DFT results

When Ti3RhPt2 (space group P4/mmm) is calculated with PET-OMAD-S (machine-learned potential), the polycrystalline shear modulus in the Voigt-Reuss-Hill approximation is 64.70 GPa, the VRH Young's modulus is 174.4 GPa, the elastic stiffness c11 is 287.3 GPa, the elastic stiffness c12 is 116.8 GPa, the elastic stiffness c13 is 152.3 GPa and the elastic stiffness c33 is 304.6 GPa.
We ran MACE-MPA-0 (machine-learned potential) on Y2C3N6 (space group C2/m) and found that its polycrystalline shear modulus in the Voigt-Reuss-Hill approximation is 41.92 GPa, its VRH Young's modulus is 111.9 GPa and its Poisson's ratio (Voigt–Reuss–Hill average) is 0.335.
We ran DFT (PBEsol) on YAuO (space group P4/nmm) and found that its polycrystalline shear modulus in the Voigt-Reuss-Hill approximation is 32.79 GPa, its VRH Young's modulus is 88.56 GPa, its elastic stiffness c11 is 157.0 GPa, its elastic stiffness c12 is 84.34 GPa, its elastic stiffness c13 is 69.00 GPa and its elastic stiffness c33 is 134.6 GPa.
We ran SevenNet-l3i5+D3(BJ) (machine-learned potential) on Al2S2Te (space group C2/m) and found that its polycrystalline shear modulus in the Voigt-Reuss-Hill approximation is 16.58 GPa, its VRH Young's modulus is 42.02 GPa, its highest Γ-point phonon frequency of the simulation cell is 456.1 1/cm and its Poisson's ratio (Voigt–Reuss–Hill average) is 0.267.